First-principles data

Crystal & Space group & System & Method & DOS within ~0.4 eV of E$_{F}$ [states/eV per atom] & E$_{strained}$ − E$_{unstrained}$ [meV atom⁻¹] & Half-trace of the in-plane stress tensor (compression negative) [GPa] \\
\hline
Zr4In2AlGa & Cmmm & +1% biaxial strain in the (001) plane & r2SCAN+D3(BJ) & 0.601 & 2.905 & 2.224 \\
CoPtIr$_{2}$Ge$_{2}$Si$_{6}$ & Pm & -3% (001) biaxial strain & DFT (PBEsol) & 0.293 & 11.96 & -4.135 \\